Simulation summary

Task: estimate the r²SCAN+rVV10 result for a surface Ru atom (bonded to 9 Ru, and to 2 C and Mo of the adsorbate; 0.2 Å above the adsorbate-free surface's top heavy atom; one of 2 alike) beside reacted Mo(C6H6)2 (split into C12H10Mo (on Ru) and 2 × H (on Ru)) on bare Ru(0001) (coverage 0.99 per nm²) (remark: other products may be lower).
Answer: Ru-Ru bond length (min) 2.69 angstrom, longest Ru-Ru bond distance 2.81 angstrom, shortest surface–adsorbate Ru–C distance 2.17 angstrom, d_max(Ru–C) to the adsorbate 2.25 angstrom and Ru–Mo bond length to the adsorbate 3.02 angstrom